* bare W(110), reaction MoCl5 → MoCl5* (between the inhibitors) at a full inhibitor layer of CF3C2H4SH (bound by CF3C2H4SH → C3H4SF3* + ½ H2; 6.1 per nm²), less one molecule per cell,, 1.48 nm² cell: r2SCAN+rVV10 (remark: not checked against measurements; the inhibitors move aside, over an unknown barrier; the reference layer relaxed to a lower form) reaction energy to the adsorbed products, relative to the separated reactants -3.15 eV
* clean Ru(0001), tricarbonyl(trimethylenemethane)ruthenium adsorbed on a full inhibitor layer of butanoic acid (bound by nPrCOOH → C4H7O2* + ½ H2; 6.3 per nm²), less one molecule per cell,, supercell area of 1.57 nm²: r2SCAN+rVV10 (remark: not checked against measurements) non-dissociative adsorption energy (negative if bound) -0.38 eV
* hydroxylated SiO2(101) in the α-cristobalite phase with 4.9 single (Q³) silanol sites per nm², reaction O-[C3H9Si]* + HfCl4 → O-HfCl3* + [C3H9Si]Cl at a full inhibitor layer of (dimethylamino)trimethylsilane (bound by SiMe3(NMe2) + H* → SiC3H9* + C2H7N; 2.5 per nm²), less one molecule per cell,, supercell area of 1.63 nm²: optB88-vdW//r2SCAN+rVV10 (remark: not checked against measurements) transition-state level, with the zero of energy at the separated reactants 0.90 eV, energy barrier with respect to the adsorbed state 2.10 eV, reaction energy to the adsorbed products, relative to the separated reactants -0.86 eV, reaction energy from the separated reactants to the separated products -0.03 eV
* a-Si3N4 surface bearing 4.3 NH2 groups and 4.3 NH groups per nm², reaction N-H* + Hf(NMe2)4 → N-Hf(NMe2)3* + HNMe2 (Hf(NMe2)4 = tetrakis(dimethylamido)hafnium) at a full inhibitor layer of pinacolborane (bound by HBpin + H* → BC6H12O2* + H2; 1.7 per nm²), less one molecule per cell,, supercell area of 1.16 nm²: r2SCAN+rVV10 (remark: one patch of a glass that a learned potential made; the slab has a lower form) atoms-in-molecules (AIM) charge of the reacting Hf atom at the transition state 2.49 e
* clean (100) surface of TiN, H2 adsorbed on a full inhibitor layer of N,N-dimethylaniline (bound by PhNMe2 → C8H10N* + ½ H2; 2.2 per nm²), supercell area of 1.78 nm²: optB88-vdW//r2SCAN+rVV10 (remark: r2SCAN+rVV10 missed its lab check on layers' densities and losses) non-dissociative adsorption energy (negative if bound) -0.10 eV
* clean Cu(111), tricarbonyl(1,3-cyclohexadiene)ruthenium adsorbed on a full inhibitor layer of 3-hexyne (bound by hexyne → C6H9* + ½ H2; 2.7 per nm²), less one molecule per cell,, supercell area of 1.48 nm²: optB88-vdW//r2SCAN+rVV10 (remark: not checked against measurements; the inhibitors move aside, over an unknown barrier) non-dissociative adsorption energy (negative if bound) -0.99 eV
* amorphous HfO2 with 6.7×10¹⁴ OH/cm², trimethylindium adsorbed on a full inhibitor layer of aniline (bound by aniline + OH* → C6H6N* + H2O; 4.2 per nm²), less one molecule per cell,, 1.19 nm² surface unit cell, gas-phase pressure of 10 Pa: transition-state theory on rev-vdW-DF2//r2SCAN+rVV10 (remark: not checked against measurements; one patch of a glass that a learned potential made; with estimated vibrations) base-10 logarithm of the equilibrium fractional coverage of the intact adsorbate at 250 °C, without reactions -7.1
* wurtzite CoO(0001) with 5.7 bridging OH per nm² (a model of cobalt's native oxide), reaction HfCl4 → HfCl3* + Cl* at a full inhibitor layer of butylphosphonic acid (bound by BuPO3H2 → PC4H10O3* + H*; 2.8 per nm²), 1.40 nm² cell, gas at 10 Pa: transition-state theory on r2SCAN+rVV10 (remark: not checked against measurements; a higher saddle may lie on the way; from a constrained structure, not a true saddle; with estimated vibrations) lg(A/s⁻¹) for the forward reaction of the adsorbed reactant, T = 250 °C 13.6, log10(k/s⁻¹) from the adsorbed state at 250 °C 8.5
* wurtzite ZnO(0001) surface hydroxylated with 5.6 OH/nm² at bridging sites, MoO2Cl2 adsorbed on a full inhibitor layer of (dimethylamino)trimethylsilane (bound by SiMe3(NMe2) + H* → SiC3H9* + C2H7N; 2.8 per nm²), less one molecule per cell,, 1.44 nm² surface unit cell, gas-phase pressure of 10 Pa: transition-state theory on optB88-vdW//r2SCAN+rVV10 (remark: not checked against measurements; the polar slab has an unscreened field; with estimated vibrations) base-10 logarithm of the equilibrium fractional coverage of the intact adsorbate at 400 °C, without reactions 0.0
* clean Co(0001), H2 adsorbed on a full inhibitor layer of acetic acid (bound by AcOH → C2H3O2* + ½ H2; 6.8 per nm²), supercell area of 1.47 nm²: rev-vdW-DF2//r2SCAN+rVV10 (remark: r2SCAN+rVV10 missed its lab check on layers' densities and losses; includes a rearrangement of the surface) non-dissociative adsorption energy (negative if bound) 0.08 eV
* bare C54 TiSi2(001) surface, reaction MoCl5 → MoCl4* + Cl* at a full inhibitor layer of bis(dimethylamino)dimethylsilane (bound by SiMe2(NMe2)2 → SiC4H12N* + C2H6N*; 1.3 per nm²), supercell area of 1.57 nm²: optB88-vdW//r2SCAN+rVV10 (remark: not checked against measurements; from a constrained structure, not a true saddle; the inhibitors move aside, over an unknown barrier; the slab has a lower form) transition-state level, with the zero of energy at the separated reactants -5.30 eV, energy barrier with respect to the adsorbed state 0.19 eV, change in transition-state energy on inhibition, inhibited minus uninhibited, most favourable site on each surface 1.50 eV
* amorphous Al2O3 with 7.2×10¹⁴ OH/cm², reaction O-H* + MoO2(acac)2 → O-MoO2(acac)* + Hacac (MoO2(acac)2 = bis(acetylacetonato)dioxomolybdenum) at a full inhibitor layer of acetylacetone (enol) (bound by Hacac + OH* → C5H7O2* + H2O; 3.6 per nm²), 1.11 nm² surface unit cell, gas-phase pressure of 10 Pa: transition-state theory on HSE06-D3(BJ)//r2SCAN+rVV10 (remark: not checked against measurements; crowded by its periodic images; one patch of a glass that a learned potential made; the slab has a lower form; with estimated vibrations) activation energy of the reaction from the adsorbed state, from the local Arrhenius slope at 250 °C 2.67 eV, log10(k/s⁻¹) from the adsorbed state at 250 °C -15.6
* Mo(110), with half a layer of O in threefold hollows (2×1), reaction RuCp2 → C10H9Ru* + H* (by C-H scission, with the H going to the surface's O; RuCp2 = bis(cyclopentadienyl)ruthenium), 1.12 nm² cell: r2SCAN+rVV10 (remark: not checked against measurements) reaction energy to the adsorbed products, relative to the separated reactants -0.62 eV
* bare TaN(100), cubic phase, distorted, MoO2Cl2 adsorbed on a full inhibitor layer of bis(dimethylamino)dimethylsilane (bound by SiMe2(NMe2)2 → SiC4H12N* + C2H6N*; 1.3 per nm²), less one molecule per cell,, supercell area of 1.54 nm²: r2SCAN+rVV10 (remark: the ideal slab's distortion is peculiar to this cell) minimum Mo(molecule)–N(surface) distance 2.06 Å, minimum O(molecule)–Ta(surface) distance 1.83 Å, Δz of the precursor's Mo from the undisturbed layer's top heavy atom, positive above it -1.7 Å, adsorbate net charge from Bader analysis -2.16 e
* unpassivated (111)-oriented CoSi2 with a terminal Si-Co-Si trilayer, reaction MoCl5 → MoCl4* + Cl* at a full inhibitor layer of aniline (bound by aniline → C6H6N* + H*; 3.6 per nm²), 1.10 nm² surface unit cell, gas-phase pressure of 10 Pa: transition-state theory on r2SCAN+rVV10 (remark: not checked against measurements; an unconfirmed saddle; the adsorbed precursor is ionized, so this holds only at about one per cell; the product can fall back, so it assumes a further step that takes 1 s; with estimated vibrations) log10 of the net rate per site in s⁻¹ at 250 °C, for this reaction in the absence of competing ones 4.0, log10 of the net rate per site in s⁻¹ at 400 °C, for this reaction in the absence of competing ones 0.4, log10 of the net rate per site in s⁻¹ at 550 °C, for this reaction in the absence of competing ones -2.3
* Cu2O(100) with 5.6 bridging OH per nm² (a model of copper's native oxide), carrying the product of O-H* + Mo(MeCp)(CO)2(NO) → O-Mo(CO)2(NO)* + MeCpH, reaction Mo(CO)2(NO)* + H2 → Mo(CO)(NO)(H2)* + CO, supercell area of 1.43 nm²: r2SCAN+rVV10 (remark: the reference surface relaxed to a lower form; the surface rearranged as it relaxed) atoms-in-molecules (AIM) charge of the reacting Mo atom at the transition state 1.55 e, atoms-in-molecules (AIM) charge of the reacting C atom at the transition state 1.18 e